Relaxed structures from a DFT study of a Si vacancy near the interface of SiO2 on the polar faces of 4H-SiC (model 3)

They can include metastable forms and reference structures, such as a clean host or a free molecule. Learned potentials proposed many of the starting structures, and made any amorphous part.

A periodic cell (C91H8O62Si118, charge +2), relaxed in r2SCAN:
279
Lattice="11.0972 0 0 -0.4268 11.089 0 -0.2774 0.1456 26.3739" pbc="T T T"
C 4.134 4.495 0.624
C 3.292 7.476 0.59
C 0.053 0.042 0.735
C 8.046 0.783 0.659
C 5.039 1.514 0.694
C 1.974 2.174 0.744
C 10.141 3 0.716
C 7.133 3.75 0.679
C 1.169 5.211 0.74
C 5.522 9.641 0.67
C 9.31 5.953 0.78
C 6.327 6.701 0.756
C 0.347 8.158 0.783
C 8.524 8.978 0.811
C 2.427 10.397 0.832
Si 3.729 2.742 1.227
Si 9.786 1.25 1.257
Si 6.747 2.013 1.301
Si 0.739 3.486 1.319
Si 8.856 4.228 1.302
Si 5.86 4.975 1.306
Si 2.876 5.733 1.266
Si 8.045 7.194 1.325
Si 5.03 7.933 1.292
Si 4.2 10.872 1.271
Si -0.092 6.442 1.354
Si 2.042 8.645 1.363
Si 10.245 9.434 1.391
Si 7.188 10.177 1.356
Si 1.638 0.531 1.606
C 9.743 1.255 3.191
C 6.74 2 3.194
C 3.737 2.742 3.161
C 0.76 3.478 3.22
C 8.867 4.217 3.205
C 5.873 4.965 3.196
C 2.896 5.714 3.181
C -0.084 6.439 3.245
C 8.033 7.199 3.221
C 5.025 7.923 3.196
C 7.179 10.144 3.235
C 4.183 10.867 3.193
C 2.054 8.645 3.257
C 10.192 9.404 3.276
C 1.628 0.522 3.401
Si 6.315 0.276 3.836
Si 8.454 2.488 3.819
Si 5.453 3.236 3.805
Si 2.472 3.981 3.812
Si 10.578 4.715 3.842
Si 7.593 5.457 3.82
Si 4.596 6.197 3.824
Si 6.739 8.411 3.836
Si 3.757 9.148 3.85
Si 3.359 1.026 3.869
Si 0.325 1.771 3.887
Si 1.622 6.923 3.862
Si 9.742 7.674 3.867
Si 0.782 9.863 3.93
Si 8.894 10.629 3.857
C 6.317 0.266 5.739
C 8.453 2.484 5.729
C 5.463 3.23 5.712
C 2.477 3.971 5.725
C 10.588 4.711 5.747
C 7.596 5.451 5.725
C 4.599 6.189 5.733
C 6.738 8.397 5.742
C 3.346 1.016 5.763
C 0.335 1.757 5.777
C 1.625 6.921 5.766
C 9.739 7.663 5.772
C 3.755 9.144 5.758
C 0.778 9.869 5.812
C 8.885 10.613 5.759
Si 6.741 1.995 6.333
Si 3.762 2.745 6.34
Si 8.878 4.218 6.335
Si 5.887 4.958 6.33
Si 1.627 0.52 6.379
Si 9.727 1.25 6.36
Si 0.773 3.484 6.36
Si 2.897 5.689 6.364
Si -0.077 6.429 6.382
Si 8.027 7.171 6.358
Si 5.029 7.907 6.362
Si 2.056 8.637 6.401
Si 10.162 9.382 6.401
Si 7.172 10.117 6.357
Si 4.188 10.865 6.369
C 9.727 1.234 8.246
C 6.74 1.988 8.232
C 3.759 2.741 8.229
C 8.886 4.22 8.229
C 5.89 4.957 8.229
C 1.624 0.512 8.283
C 0.774 3.468 8.264
C 2.891 5.681 8.276
C -0.067 6.425 8.298
C 8.037 7.168 8.259
C 5.025 7.897 8.267
C 2.051 8.633 8.308
C 10.167 9.377 8.311
C 7.171 10.102 8.26
C 4.18 10.859 8.267
Si 8.019 0.743 8.847
Si 10.149 2.961 8.829
Si 7.177 3.722 8.822
Si 4.183 4.457 8.848
Si 5.022 1.506 8.851
Si 2.068 2.241 8.865
Si 1.192 5.174 8.921
Si 9.32 5.942 8.882
Si 6.33 6.683 8.86
Si 3.323 7.394 8.916
Si 0.347 8.145 8.949
Si 8.46 8.881 8.912
Si 5.459 9.622 8.88
Si 2.476 10.362 8.899
Si -0.515 11.11 8.907
C 7.996 0.725 10.739
C 10.123 2.933 10.7
C 7.188 3.726 10.706
C 4.195 4.461 10.744
C 5.008 1.514 10.757
C 2.093 2.23 10.767
C 9.345 5.941 10.794
C 6.344 6.692 10.754
C 3.311 7.368 10.849
C 8.473 8.875 10.841
C 5.45 9.617 10.782
C 2.476 10.355 10.81
C -0.517 11.121 10.841
C 1.187 5.126 10.896
C 0.353 8.139 10.896
Si 6.732 1.997 11.274
Si 8.908 4.206 11.3
Si 5.912 4.965 11.289
Si 1.65 0.522 11.393
Si 9.655 1.244 11.383
Si 3.78 2.782 11.397
Si 0.719 3.331 11.381
Si 2.917 5.617 11.443
Si 8.051 7.133 11.439
Si 5.036 7.885 11.39
Si 7.162 10.097 11.394
Si 4.184 10.871 11.382
Si -0.057 6.396 11.507
Si 2.07 8.645 11.481
Si 10.168 9.396 11.502
C 6.719 1.989 13.098
C 8.957 4.204 13.145
C 5.913 4.989 13.122
C 1.631 0.665 13.322
C 5.036 7.88 13.279
C 7.162 10.101 13.283
C 4.189 10.93 13.271
C 9.652 1.313 13.378
Si 0.288 2.009 13.395
C 3.74 2.945 13.43
C 2.949 5.473 13.429
C 8.07 7.097 13.39
C 2.106 8.693 13.404
C 0.007 6.382 13.493
C 10.184 9.448 13.461
Si 6.336 0.32 13.79
Si 3.378 1.103 13.92
Si 8.291 2.625 13.875
Si 5.739 3.333 13.913
Si 7.579 5.269 13.897
Si 4.72 6.142 13.889
Si 6.764 8.341 13.877
C 2.992 4.093 13.996
Si 3.86 9.188 13.973
Si 0.815 10 14.026
Si 8.813 10.655 14.016
Si 10.338 4.803 14.137
Si 1.74 6.949 14.084
Si 9.752 7.689 14.057
O 0.184 3.282 14.645
C 7.202 3.736 15.127
O 2.489 3.936 15.263
O 6.467 0.552 15.399
O 3.476 0.886 15.536
O 4.792 5.909 15.498
H 9.719 7.74 15.531
O 6.684 8.197 15.499
O 9.774 5.085 15.642
O 4.248 9.217 15.592
O 8.483 10.693 15.648
O 2.067 7.304 15.652
O 1.009 10.243 15.661
Si 1.188 3.186 16.008
H 7.208 3.744 16.212
Si 2.259 0.329 16.448
O 1.303 1.679 16.487
Si 5.531 8.742 16.509
Si 7.121 11.101 16.478
Si 10.472 5.229 17.096
Si 4.579 6.041 17.102
O 0.429 3.97 17.168
O 0.334 6.481 17.163
Si 1.856 6.946 17.23
O 6.318 9.93 17.285
O 7.9 1.218 17.467
O 3.02 5.855 17.514
O 5.066 7.546 17.494
O 5.396 4.872 17.817
O 2.373 10.958 17.865
O 9.382 5.494 18.223
O 1.872 7.956 18.485
Si 7.577 1.713 18.96
O 7.011 3.228 18.96
Si 5.704 4.144 19.234
O 10.516 7.726 19.463
Si 2.479 10.691 19.473
Si 9.638 6.36 19.608
O 6.485 0.753 19.682
O 4.451 3.233 19.696
O 8.979 1.639 19.762
Si 0.906 8.305 19.782
O 3.776 9.751 19.817
O 1.107 9.916 19.901
O 8.176 6.791 20.095
O 2.995 1.054 20.175
O 6.009 5.285 20.327
O 5.811 7.933 20.439
O 10.473 5.289 20.491
Si 6.731 6.651 20.808
Si 3.836 2.266 20.859
Si 4.71 9.018 20.957
O 1.317 7.677 21.214
Si 6.263 0.654 21.304
Si 9.064 1.691 21.376
O 5.036 1.612 21.721
O 5.527 10.21 21.702
O 2.913 3.124 21.846
O 9.443 3.185 21.795
Si 10.335 4.514 21.907
O 10.136 0.653 21.975
O 7.612 1.244 21.969
O 3.754 8.216 21.969
O 2.769 5.747 22.112
Si 2.454 7.326 22.316
O 7.03 6.498 22.393
O 0.663 4.189 22.554
Si 2.264 4.323 22.7
O 9.522 5.518 22.836
O 8.765 9.641 23.242
Si 9.526 11.061 23.427
Si 8.158 6.048 23.46
O 2.04 7.619 23.883
O -0.101 11.03 24.092
O 2.653 4.263 24.278
O 8.669 7.301 24.321
O 9.05 0.83 24.447
Si 8.077 8.769 24.42
O 7.606 5.011 24.53
O 6.471 8.651 24.513
O 7.214 2.462 24.65
O 5.215 4.027 24.633
O 3.982 9.114 24.681
O 5.962 11.134 24.661
O 4.122 6.405 24.765
Si 3.916 4.828 25.139
Si 3.204 7.731 25.061
Si 7.616 1.005 25.176
Si 6.716 3.865 25.205
Si 5.4 9.695 25.185
Si 0.843 0.382 25.549
O 1.388 1.954 25.698
O 8.563 9.458 25.791
O 1.761 10.53 25.78
H 4.766 1.641 25.969
H 9.899 3.166 25.991
H 0.845 5.351 26.015
H 6.067 6.842 26.035
H 9.073 6.116 26.064
H 0.072 8.314 26.058

A periodic cell (C91H8O62Si118, charge +2), relaxed in r2SCAN:
279
Lattice="11.0972 0 0 -0.4268 11.089 0 -0.2774 0.1456 26.3739" pbc="T T T"
C 4.126 4.504 0.604
C 3.272 7.492 0.584
C 0.035 0.061 0.741
C 8.03 0.795 0.666
C 5.029 1.534 0.693
C 1.958 2.192 0.745
C 10.128 3.021 0.724
C 7.137 3.771 0.675
C 1.154 5.229 0.739
C 5.505 9.653 0.669
C 9.296 5.976 0.786
C 6.311 6.717 0.755
C 0.331 8.182 0.785
C 8.506 8.988 0.812
C 2.412 10.419 0.835
Si 3.715 2.76 1.223
Si 9.769 1.271 1.262
Si 6.738 2.035 1.299
Si 0.725 3.506 1.324
Si 8.848 4.251 1.312
Si 5.851 4.989 1.296
Si 2.866 5.747 1.254
Si 8.027 7.212 1.335
Si 5.01 7.949 1.289
Si 4.187 10.893 1.27
Si -0.106 6.465 1.355
Si 2.027 8.666 1.362
Si 10.226 9.455 1.393
Si 7.171 10.191 1.357
Si 1.621 0.553 1.61
C 9.727 1.285 3.198
C 6.727 2.03 3.197
C 3.722 2.769 3.161
C 0.745 3.507 3.226
C 8.855 4.245 3.215
C 5.86 4.988 3.193
C 2.884 5.738 3.175
C -0.098 6.468 3.247
C 8.016 7.223 3.228
C 5.01 7.95 3.195
C 7.164 10.171 3.237
C 4.168 10.897 3.194
C 2.038 8.675 3.257
C 10.174 9.434 3.279
C 1.612 0.553 3.406
Si 6.3 0.307 3.837
Si 8.438 2.518 3.828
Si 5.437 3.264 3.808
Si 2.457 4.009 3.814
Si 10.564 4.745 3.849
Si 7.577 5.483 3.829
Si 4.584 6.224 3.818
Si 6.724 8.441 3.837
Si 3.742 9.178 3.847
Si 3.343 1.057 3.871
Si 0.308 1.803 3.895
Si 1.61 6.952 3.857
Si 9.726 7.704 3.868
Si 0.765 9.895 3.93
Si 8.878 10.662 3.862
C 6.302 0.304 5.743
C 8.436 2.521 5.742
C 5.443 3.265 5.72
C 2.461 4.009 5.731
C 7.581 5.483 5.739
C 4.589 6.226 5.728
C 6.727 8.438 5.742
C 3.327 1.055 5.769
C 0.318 1.798 5.787
C 10.572 4.748 5.757
C 1.611 6.96 5.761
C 9.722 7.702 5.772
C 3.741 9.184 5.755
C 0.758 9.91 5.812
C 8.87 10.658 5.767
Si 6.723 2.031 6.345
Si 5.869 4.992 6.338
Si 1.607 0.561 6.387
Si 9.711 1.295 6.382
Si 3.741 2.783 6.353
Si 0.756 3.525 6.373
Si 8.866 4.25 6.355
Si 2.888 5.73 6.354
Si -0.094 6.471 6.378
Si 8.011 7.208 6.36
Si 5.019 7.948 6.353
Si 2.039 8.681 6.389
Si 10.143 9.424 6.401
Si 7.159 10.16 6.362
Si 4.172 10.906 6.371
C 6.718 2.03 8.246
C 5.867 4.993 8.243
C 1.598 0.561 8.293
C 9.714 1.292 8.277
C 3.729 2.784 8.251
C 0.763 3.524 8.283
C 8.877 4.253 8.258
C 2.886 5.738 8.265
C -0.085 6.479 8.291
C 8.019 7.209 8.26
C 5.019 7.948 8.255
C 2.032 8.689 8.293
C 10.144 9.425 8.307
C 7.16 10.155 8.265
C 4.162 10.909 8.268
Si 7.16 3.759 8.84
Si 10.983 0.063 8.925
Si 8.003 0.796 8.871
Si 4.999 1.555 8.871
Si 2.035 2.284 8.896
Si 10.155 3.012 8.889
Si 4.156 4.5 8.86
Si 1.189 5.246 8.9
Si 9.304 5.985 8.885
Si 6.313 6.722 8.859
Si 3.314 7.463 8.877
Si 0.328 8.202 8.935
Si 8.441 8.925 8.915
Si 5.448 9.676 8.871
Si 2.455 10.418 8.898
C 7.168 3.763 10.72
C 7.986 0.791 10.765
C 4.971 1.57 10.778
C 2.033 2.275 10.81
C 10.174 3.002 10.8
C 4.147 4.503 10.787
C 9.329 5.985 10.79
C 6.318 6.723 10.752
C 3.31 7.482 10.798
C 8.447 8.912 10.845
C 5.441 9.68 10.766
C 2.448 10.426 10.804
C 10.967 0.063 10.854
C 1.202 5.246 10.859
C 0.334 8.208 10.875
Si 6.697 2.043 11.31
Si 8.89 4.249 11.327
Si 5.882 4.99 11.298
Si 1.587 0.552 11.429
Si 9.658 1.296 11.437
Si 0.789 3.5 11.43
Si 2.916 5.771 11.363
Si 8.027 7.166 11.434
Si 5.035 7.953 11.36
Si 7.148 10.151 11.396
Si 4.163 10.918 11.375
Si 3.701 2.801 11.456
Si -0.077 6.478 11.473
Si 2.044 8.724 11.454
Si 10.138 9.433 11.515
C 6.647 2.033 13.139
C 5.811 4.995 13.126
C 8.937 4.245 13.158
C 5.016 7.922 13.238
C 1.57 0.556 13.336
C 7.118 10.113 13.28
C 4.178 10.926 13.261
C 9.577 1.299 13.382
C 0.896 3.467 13.377
C -0.002 6.445 13.427
C 8.032 7.104 13.373
C 2.091 8.759 13.384
C 3.533 2.858 13.478
C 10.143 9.437 13.495
Si 6.308 0.347 13.807
Si 4.597 6.199 13.784
Si 3.31 0.986 13.929
Si 0.2 1.717 13.889
Si 8.244 2.669 13.894
Si 10.557 4.713 13.948
Si 7.538 5.279 13.895
Si 6.733 8.349 13.86
Si 3.852 9.204 13.948
Si 5.595 3.347 13.982
Si 1.674 7.091 14.015
Si 9.719 7.667 14.049
Si 8.753 10.634 14.028
C 2.224 3.337 14.067
Si 0.782 9.971 14.075
C 7.141 3.773 15.139
O 6.443 0.535 15.423
O 2.164 3.384 15.409
O 4.583 5.858 15.378
O 3.427 0.804 15.538
O 0.036 1.871 15.5
O 10.134 4.669 15.536
H 9.701 7.619 15.528
O 6.633 8.153 15.474
O 2.036 7.223 15.597
O 4.208 9.185 15.567
O 1.026 10.199 15.717
O 8.433 10.606 15.655
H 7.186 3.788 16.224
Si 1.059 2.593 16.505
Si 5.479 8.686 16.49
Si 7.087 11.035 16.493
Si 2.431 0.102 16.61
Si 4.548 5.936 17.008
Si 10.545 4.919 17.082
O 0.403 6.177 17.12
Si 1.857 6.778 17.173
O 1.734 1.405 17.32
O 6.26 9.865 17.28
O 3.016 5.696 17.45
O 5.022 7.442 17.417
O 7.928 1.114 17.497
O 0.337 3.617 17.494
O 5.405 4.781 17.704
O 2.761 10.481 17.817
O 9.384 5.364 18.096
O 1.876 7.795 18.412
O 6.991 3.146 18.9
Si 7.587 1.646 18.971
Si 5.684 4.065 19.144
O 10.558 7.569 19.409
Si 2.606 10.49 19.445
Si 9.663 6.203 19.5
O 4.445 3.141 19.618
O 6.524 0.659 19.702
Si 0.943 8.173 19.719
O 8.976 1.657 19.798
O 1.169 9.787 19.798
O 3.848 9.57 19.933
O 8.208 6.63 20.015
O 3.068 0.904 20.05
O 5.976 5.216 20.231
O 10.483 5.125 20.398
O 5.917 7.851 20.492
Si 3.838 2.151 20.769
Si 6.782 6.513 20.767
Si 4.806 8.893 21.057
O 1.404 7.598 21.16
Si 6.276 0.575 21.321
Si 9.039 1.697 21.413
O 5.016 1.514 21.677
O 2.908 3.015 21.756
O 5.592 10.13 21.765
O 9.39 3.19 21.876
Si 10.372 4.466 21.877
O 10.121 0.659 21.997
O 7.593 1.225 21.995
O 2.784 5.655 22.102
O 3.857 8.063 22.054
O 7.096 6.297 22.342
Si 2.493 7.237 22.309
O 0.693 4.085 22.512
Si 2.299 4.212 22.653
O 9.663 5.581 22.779
O 8.735 9.641 23.251
Si 8.256 5.981 23.422
Si 9.502 11.058 23.442
O 2.019 7.589 23.853
O -0.124 11.024 24.107
O 2.729 4.16 24.226
O 8.635 7.279 24.283
Si 8.046 8.746 24.412
O 9.032 0.835 24.463
O 7.805 4.895 24.501
O 6.439 8.624 24.513
O 5.3 4.157 24.605
O 7.136 2.43 24.661
O 3.95 9.121 24.68
O 5.956 11.11 24.659
O 4.075 6.41 24.756
Si 3.166 7.737 25.046
Si 3.93 4.827 25.11
Si 7.593 0.994 25.183
Si 6.772 3.881 25.194
Si 5.377 9.682 25.183
Si 0.823 0.399 25.554
O 1.362 1.974 25.7
O 8.539 9.432 25.785
O 1.745 10.554 25.785
H 4.76 1.663 25.968
H 9.883 3.191 25.998
H 0.822 5.369 26.013
H 6.054 6.862 26.033
H 9.051 6.137 26.07
H 0.053 8.338 26.06

A periodic cell (C91H8O62Si118, charge +4), relaxed in r2SCAN:
279
Lattice="11.0972 0 0 -0.4268 11.089 0 -0.2774 0.1456 26.3739" pbc="T T T"
C 4.125 4.51 0.587
C 3.276 7.505 0.565
C 0.028 0.043 0.727
C 8.027 0.788 0.654
C 5.031 1.533 0.674
C 1.98 2.141 0.695
C 10.133 3.002 0.71
C 7.134 3.767 0.656
C 1.164 5.207 0.721
C 6.309 6.711 0.739
C 5.511 9.652 0.659
C 9.297 5.961 0.772
C 0.329 8.167 0.763
C 8.504 8.979 0.786
C 2.426 10.441 0.786
Si 3.732 2.776 1.22
Si 9.743 1.261 1.268
Si 6.739 2.037 1.291
Si 0.698 3.51 1.34
Si 8.833 4.246 1.308
Si 5.849 4.988 1.29
Si 2.868 5.751 1.255
Si 8.017 7.203 1.324
Si 5.01 7.95 1.285
Si 4.207 10.896 1.274
Si -0.118 6.451 1.354
Si 2.01 8.646 1.364
Si 10.207 9.434 1.396
Si 7.165 10.19 1.355
Si 1.571 0.532 1.629
C 3.719 2.755 3.145
C 9.727 1.266 3.188
C 6.726 2.014 3.185
C 0.751 3.483 3.213
C 8.855 4.227 3.202
C 5.859 4.974 3.183
C 2.885 5.729 3.165
C -0.096 6.451 3.235
C 8.014 7.207 3.214
C 5.01 7.935 3.185
C 2.038 8.668 3.24
C 7.166 10.153 3.228
C 4.169 10.883 3.186
C 10.174 9.416 3.268
C 1.611 0.533 3.402
Si 6.3 0.292 3.84
Si 8.431 2.503 3.832
Si 5.438 3.252 3.812
Si 2.462 4 3.822
Si 7.569 5.469 3.834
Si 4.584 6.211 3.826
Si 6.718 8.425 3.844
Si 3.346 1.043 3.875
Si 0.296 1.785 3.907
Si 10.553 4.733 3.854
Si 1.608 6.936 3.864
Si 9.714 7.687 3.873
Si 3.746 9.162 3.852
Si 0.757 9.873 3.946
Si 8.869 10.644 3.87
C 6.302 0.28 5.734
C 8.437 2.5 5.729
C 5.442 3.241 5.712
C 2.462 3.986 5.723
C 10.569 4.727 5.743
C 7.575 5.461 5.734
C 4.588 6.2 5.724
C 6.72 8.414 5.741
C 3.74 9.156 5.748
C 3.329 1.029 5.761
C 0.317 1.774 5.779
C 1.612 6.937 5.754
C 9.713 7.681 5.761
C 0.758 9.884 5.812
C 8.867 10.634 5.761
Si 6.727 2.005 6.347
Si 1.611 0.535 6.397
Si 9.709 1.27 6.386
Si 3.744 2.756 6.362
Si 0.757 3.501 6.375
Si 8.862 4.228 6.36
Si 5.863 4.965 6.354
Si 2.893 5.703 6.373
Si -0.097 6.454 6.381
Si 8.002 7.186 6.375
Si 5.015 7.917 6.374
Si 2.045 8.652 6.407
Si 10.14 9.399 6.412
Si 7.156 10.134 6.375
Si 4.175 10.875 6.376
C 6.726 2 8.233
C 3.735 2.745 8.247
C 8.87 4.231 8.25
C 1.6 0.534 8.287
C 9.712 1.266 8.266
C 0.757 3.501 8.261
C 5.856 4.958 8.251
C 2.885 5.696 8.271
C -0.097 6.463 8.269
C 8.003 7.184 8.265
C 5.008 7.904 8.268
C 2.036 8.652 8.297
C 10.138 9.401 8.3
C 7.157 10.124 8.268
C 4.168 10.865 8.258
Si 7.152 3.73 8.846
Si 8.006 0.764 8.88
Si 5.014 1.508 8.856
Si 2.034 2.265 8.889
Si 10.152 2.988 8.878
Si 4.149 4.45 8.903
Si 1.174 5.229 8.892
Si 9.297 5.968 8.882
Si 6.3 6.68 8.89
Si 3.305 7.41 8.929
Si 0.326 8.183 8.94
Si 8.441 8.897 8.931
Si 5.448 9.623 8.888
Si 2.46 10.382 8.902
Si 10.556 11.126 8.922
C 5.018 1.487 10.741
C 7.158 3.729 10.722
C 8.002 0.753 10.773
C 2.018 2.271 10.792
C 10.161 2.985 10.776
C 4.13 4.418 10.84
C 1.155 5.246 10.785
C 9.313 5.977 10.775
C 6.301 6.663 10.788
C 5.45 9.595 10.776
C 2.456 10.395 10.794
C 10.542 11.135 10.833
C 3.284 7.39 10.851
C 0.33 8.207 10.863
C 8.452 8.885 10.854
Si 6.72 2.006 11.31
Si 8.881 4.24 11.294
Si 1.585 0.546 11.392
Si 9.68 1.281 11.435
Si 3.733 2.653 11.447
Si 0.759 3.541 11.384
Si 5.859 4.929 11.352
Si 8.011 7.144 11.449
Si 5.005 7.871 11.419
Si 7.15 10.108 11.413
Si 4.191 10.844 11.361
Si 2.836 5.648 11.469
Si -0.095 6.489 11.461
Si 2.045 8.69 11.475
Si 10.148 9.43 11.528
C 8.923 4.261 13.116
C 6.751 1.992 13.153
C 5.842 4.934 13.203
C 4.219 10.876 13.23
C 1.62 0.647 13.263
C 0.82 3.65 13.309
C 4.973 7.815 13.302
C 7.143 10.085 13.295
C 9.675 1.32 13.387
C -0.071 6.536 13.411
C 8.023 7.119 13.389
C 2.085 8.752 13.395
C 2.733 5.5 13.453
C 10.179 9.495 13.509
Si 3.406 1.099 13.692
Si 6.335 0.298 13.814
Si 0.311 1.861 13.858
Si 8.394 2.652 13.886
Si 10.476 4.84 13.9
Si 7.591 5.311 13.909
Si 4.555 6.058 13.948
Si 6.699 8.32 13.896
C 1.957 4.295 14.011
Si 1.641 7.055 14.049
Si 3.846 9.169 13.969
Si 8.791 10.659 14.042
Si 5.976 3.342 14.091
Si 9.711 7.733 14.053
Si 0.854 10.065 14.073
C 7.392 3.776 15.205
O 3.532 1.148 15.329
O 2.109 3.965 15.299
O 6.444 0.536 15.419
O 0.202 2.041 15.467
O 10.13 4.792 15.504
O 4.793 5.855 15.531
H 9.68 7.681 15.531
O 6.642 8.188 15.514
O 2.037 7.324 15.616
O 4.231 9.244 15.581
O 1.192 10.454 15.668
O 8.457 10.675 15.662
H 7.474 3.797 16.287
Si 1.183 2.897 16.409
Si 2.61 0.418 16.488
Si 5.491 8.745 16.527
Si 7.103 11.083 16.501
Si 10.539 5.067 17.057
Si 4.593 6.017 17.129
O 0.399 6.32 17.122
O 2.027 1.794 17.183
Si 1.88 6.869 17.18
O 6.292 9.92 17.306
O 0.359 3.782 17.45
O 7.903 1.204 17.471
O 3.034 5.778 17.476
O 5.015 7.546 17.497
O 2.854 10.758 17.735
O 5.464 4.897 17.85
O 9.375 5.492 18.077
O 1.919 7.889 18.414
Si 7.602 1.697 18.967
O 7.061 3.218 18.964
Si 5.757 4.134 19.248
O 10.57 7.691 19.385
Si 2.647 10.624 19.359
Si 9.67 6.329 19.482
O 6.518 0.733 19.698
O 4.508 3.215 19.683
Si 0.956 8.305 19.678
O 1.204 9.918 19.694
O 9.005 1.63 19.77
O 3.865 9.663 19.858
O 8.223 6.751 20.027
O 3.099 0.996 20.059
O 6.062 5.246 20.371
O 10.476 5.24 20.386
O 5.892 7.905 20.458
Si 3.874 2.217 20.799
Si 6.807 6.617 20.789
Si 4.792 8.971 20.997
O 1.383 7.744 21.145
Si 6.288 0.628 21.315
Si 9.066 1.718 21.377
O 5.042 1.568 21.719
O 5.591 10.18 21.743
O 2.934 3.08 21.782
O 9.414 3.22 21.807
Si 10.364 4.519 21.829
O 10.152 0.692 21.995
O 7.631 1.24 21.991
O 3.838 8.16 22.015
O 2.759 5.739 22.068
Si 2.479 7.326 22.257
O 7.127 6.493 22.379
O 0.686 4.144 22.473
Si 2.284 4.291 22.615
O 9.642 5.578 22.793
O 8.729 9.649 23.237
Si 8.259 6.04 23.426
Si 9.5 11.063 23.407
O 2.033 7.626 23.836
O -0.121 10.99 24.096
O 2.685 4.239 24.211
O 8.691 7.296 24.34
Si 8.062 8.75 24.402
O 9.068 0.827 24.479
O 7.735 4.965 24.493
O 6.456 8.628 24.526
O 5.265 4.103 24.604
O 7.191 2.453 24.65
O 3.954 9.147 24.683
O 5.969 11.126 24.653
O 4.113 6.427 24.757
Si 3.186 7.746 25.004
Si 3.921 4.84 25.076
Si 7.612 1.004 25.158
Si 6.759 3.892 25.162
Si 5.391 9.695 25.16
Si 0.779 0.374 25.536
O 1.413 1.943 25.717
O 8.543 9.454 25.783
O 1.785 10.634 25.792
H 4.763 1.66 25.948
H 9.885 3.176 25.985
H 0.831 5.341 25.996
H 6.051 6.856 26.018
H 0.041 8.319 26.038
H 9.047 6.128 26.056
